DFT results

crystal & functional & remark & result \\
\hline
one Cr atom on free-standing monolayer h-BN with a Stone-Wales defect & HSE06+rVV10 on r2SCAN+rVV10 geometries & not checked against measurements; the atom heals the defect; a trap on the path costs more to leave; from below, a trap on the path costs more to leave; the highest hop lies on one face, not in the crossing & E$_{b}$(top→bottom) through the sheet, referenced to the landing site 0.73 eV; energy barrier for penetration through the sheet from below, measured from the landing site 0.85 eV \\
lone cadmium adatom on suspended monolayer graphene with a single C vacancy whose 3 bordering atoms are all nitrogen substitutionals & r2SCAN+rVV10 & not checked against measurements & out-of-plane migration barrier through the layer from the landing site 4.81 eV \\
Mn single atom + V_S(top) in free-standing 1T-TiS$_{2}$ monolayer & RPBE on r2SCAN+rVV10 geometries & not checked against measurements & E$_{b}$(top→bottom) through the sheet, referenced to the landing site 1.88 eV; energy barrier for penetration through the sheet from below, measured from the landing site 1.81 eV \\
one In atom on a freestanding ML h-BN membrane with a tetra-vacancy (N site and its three nearest-neighbour sites empty) & r2SCAN+rVV10 & not checked against measurements; the atom falls into the opening, which then holds it; leaving the opening costs more & out-of-plane migration barrier through the layer from the landing site 0.00 eV \\
1H-MoTe$_{2}$ monolayer, free-standing, with one top-side Te point vacancy and one Pd atom & HSE06+rVV10 on r2SCAN+rVV10 geometries & not checked against measurements & E$_{b}$(top→bottom) through the sheet, referenced to the landing site 3.38 eV; energy barrier for penetration through the sheet from below, measured from the landing site 1.44 eV \\
one Ru atom on free-standing monolayer 1T-TiS2 with two S vacancies, one in each face and as close as they can be & r2SCAN+rVV10 & not checked against measurements; the empty opening is metastable & out-of-plane migration barrier through the layer from the landing site 0.85 eV \\
one V atom on a freestanding ML h-BN membrane with a tetra-vacancy (B site and its three nearest-neighbour sites empty) & r2SCAN+rVV10 & not checked against measurements; the atom falls into the opening, which then holds it; leaving the opening costs more & out-of-plane migration barrier through the layer from the landing site 0.00 eV \\
one W atom on free-standing monolayer 1H-WS2 with one W vacancy & r2SCAN+rVV10 & not checked against measurements; the atom falls into the opening, which then holds it; leaving the opening costs more & out-of-plane migration barrier through the layer from the landing site 0.00 eV \\
one Al atom on free-standing pristine monolayer 1H-MoS2, at 4% biaxial tension & HSE06+rVV10 on r2SCAN+rVV10 geometries & not checked against measurements & out-of-plane migration barrier through the layer from the landing site 1.68 eV \\
one Zr atom on free-standing graphene with a divacancy whose 4 rim atoms are replaced by N & HSE06+rVV10 on r2SCAN+rVV10 geometries & not checked against measurements; leaving the opening costs more & out-of-plane migration barrier through the layer from the landing site 1.42 eV \\
lone Al atom on a one-layer-thick, defect-free h-BN membrane without a substrate & RPBE on r2SCAN+rVV10 geometries & not checked against measurements & out-of-plane migration barrier through the layer from the landing site 5.28 eV \\
Cd single atom + V_Se(top) in free-standing 1T-PtSe$_{2}$ monolayer & rev-vdW-DF2 on r2SCAN+rVV10 geometries & not checked against measurements; assumes that the spin changes freely & E$_{b}$(top→bottom) through the sheet, referenced to the landing site 1.74 eV; energy barrier for penetration through the sheet from below, measured from the landing site 1.02 eV \\
one Ru atom on free-standing monolayer 1H-MoTe2 with one Te vacancy in the upper face & HSE06+rVV10 on r2SCAN+rVV10 geometries & not checked against measurements; from below, a trap on the path costs more to leave & E$_{b}$(top→bottom) through the sheet, referenced to the landing site 3.15 eV; energy barrier for penetration through the sheet from below, measured from the landing site 0.39 eV \\
Ta single atom + V_Se(top) in free-standing 1T-PtSe$_{2}$ monolayer & rev-vdW-DF2 on r2SCAN+rVV10 geometries & not checked against measurements; may not be converged; from below, a trap on the path costs more to leave; assumes that the spin changes freely & E$_{b}$(top→bottom) through the sheet, referenced to the landing site 2.95 eV; energy barrier for penetration through the sheet from below, measured from the landing site 0.08 eV \\
one Nb atom on free-standing pristine monolayer 1T-TiS2 & HSE06+rVV10 on r2SCAN+rVV10 geometries & not checked against measurements; a trap on the path costs more to leave & out-of-plane migration barrier through the layer from the landing site 0.98 eV \\
one Ag atom on free-standing graphene with a single C vacancy & RPBE on r2SCAN+rVV10 geometries & not checked against measurements & out-of-plane migration barrier through the layer from the landing site 3.18 eV; barrier to cross the sheet from its most stable binding site 3.04 eV \\
one Rh atom on a freestanding ML h-BN membrane with a single N-site vacancy (V_N) & r2SCAN+rVV10 & not checked against measurements; leaving the opening costs more & E$_{b}$(top→bottom) through the sheet, referenced to the landing site 4.13 eV; energy barrier for penetration through the sheet from below, measured from the landing site 4.13 eV \\
Sb single atom + V_S(top) in free-standing 1T-TiS$_{2}$ monolayer & rev-vdW-DF2 on r2SCAN+rVV10 geometries & not checked against measurements & E$_{b}$(top→bottom) through the sheet, referenced to the landing site 2.86 eV; energy barrier for penetration through the sheet from below, measured from the landing site 2.13 eV \\
one ruthenium atom on an unsupported, defect-free monolayer of 1T-HfSe$_{2}$ & rev-vdW-DF2 on r2SCAN+rVV10 geometries & not checked against measurements; assumes that the spin changes freely & out-of-plane migration barrier through the layer from the landing site 1.31 eV \\
one rhodium atom on an unsupported, defect-free monolayer of 1T-HfSe$_{2}$ & r2SCAN+rVV10 & not checked against measurements; may not be converged & out-of-plane migration barrier through the layer from the landing site 1.55 eV \\
gold adatom on freestanding polycrystalline-type graphene with a 21.8° tilt grain boundary of pentagon-heptagon (5-7) dislocations & rev-vdW-DF2 on r2SCAN+rVV10 geometries & not checked against measurements & out-of-plane migration barrier through the layer from the landing site 6.78 eV \\
one Co atom on free-standing pristine graphene & rev-vdW-DF2 on r2SCAN+rVV10 geometries & not checked against measurements; assumes that the spin changes freely & out-of-plane migration barrier through the layer from the landing site 6.99 eV \\
Sn single atom on a free-standing 1H-WS$_{2}$ monolayer with a single O-for-S substitution in the top S layer & RPBE on r2SCAN+rVV10 geometries & not checked against measurements; assumes that the spin changes freely & E$_{b}$(top→bottom) through the sheet, referenced to the landing site 6.93 eV; energy barrier for penetration through the sheet from below, measured from the landing site 7.07 eV \\
one Cr atom on free-standing monolayer 1T-TiS2 with one S vacancy in the upper face & RPBE on r2SCAN+rVV10 geometries & not checked against measurements; assumes that the spin changes freely & E$_{b}$(top→bottom) through the sheet, referenced to the landing site 1.12 eV; energy barrier for penetration through the sheet from below, measured from the landing site 1.61 eV \\